Computed values

According to GGA-PBEsol, MoWGe2Si2 (space group Aem2) (2 + 2 superlattice) has a mean distance from W to its 10 nearest neighbours of 2.657 Å.